Crystal	Space group	Method	Remark	Theoretical band-gap energy [eV]
orthorhombic NiIrMo$_{2}$	Pmm2	r²SCAN	-	0.00
tetragonal PtBaCs$_{2}$O$_{4}$	I$\bar{4}$m2	HSE	doubtful	0.50